Task: estimate the r2SCAN result for ZnMg₅Te₆ [P3̄1m] (+1% uniaxial strain along [0001]).
Answer: calculated band gap 0.34 eV